DFT results

GGA-PBEsol predicts that MgZrIrIn in F-43m, No. 216 has a directionally averaged hole effective mass (harmonic mean) of 0.562 m0, a G_VRH of 52.61 GPa, a Hill-averaged Young's modulus of 140.5 GPa, a single-crystal elastic constant C11 of 169.0 GPa and a single-crystal elastic constant C12 of 128.4 GPa.
r²SCAN predicts that K2HfTaO6 in P4/mmm, No. 123 has a bulk elastic modulus of 178 GPa.
LDA predicts that HfSnPtSe6 in P3m1, No. 156 (remark: doubtful: it includes the strain energy of another functional's geometry) has a formation energy of -0.7 eV per atom.
LMBJ gives CaAl2Te4 in I422, No. 97 a directionally averaged hole effective mass (harmonic mean) of 0.553 m0.
HSE predicts that PdNiCuSn in Pmmm, No. 47 has an electronic DOS in a window of about ±0.2 eV centered on the Fermi energy of 0.312 states/eV per atom, a ⟨v_F⟩ of 7.903 10⁵ m/s, a G_VRH of 55.78 GPa, a Hill-averaged Young's modulus of 149.1 GPa, a Voigt-Reuss-Hill Poisson ratio ν_VRH of 0.337 and a v_L (polycrystal) of 4.734 km s⁻¹.
rSCAN predicts that ordered MgCuP0.5As0.5 in P-6m2, No. 187 has a volume of 16 Å³/atom.
WC predicts that ordered GeTe0.5S1.5 in C2, No. 5 (uniaxial [010] strain of -1%) has an electron band mass of 0.76 m0.
Stillinger-Weber (force field) gives ordered Cd0.4Zn0.6S0.4Te0.6 in R3m, No. 160 (biaxial ε_∥ = -1%, (0001) plane) a volume of 26 Å³/atom.
r²SCAN gives ordered GaSe0.75S0.25 in P63mc, No. 186 (uniaxial [1-100] strain of +2.4%) a calculated electronic band gap of 1.3 eV.
LDA predicts that ordered Sn0.25Ge0.125Si0.625 in Imm2, No. 44 (remark: doubtful: it includes the strain energy of another functional's geometry) has a configurational energy (Amm2 ordering taken as zero) of 10.94 meV atom⁻¹.
HSE06+D3 predicts that Zr2Sn3S2Se8 in P3m1, No. 156 has a calculated minimum vertical band gap of 1.567 eV.
LDA predicts that CrRu2Ir6 in C2/m, No. 12 has an electronic DOS in a window of about ±0.2 eV centered on the Fermi energy of 0.918 states/eV per atom.